crystal  method  remark  relative enthalpy ΔH of the singlet TS in step 1 of 2 at 298 K (separated reactants as zero) [kJ/mol]
addition CrO2Cl2(g) + BCl3(g) → CrO(BCl2O)Cl3(g)  PW6B95-D3(BJ)//ωB97X-D3(BJ)  not checked against measurements; part of the path wasn't followed, so the barrier may be higher  49.7